Compound  Symmetry  Functional  Theoretical smallest valence-to-conduction band gap at the same k-point [eV]
BaSr₃Mg₂As₄  Cm  TASK  2.394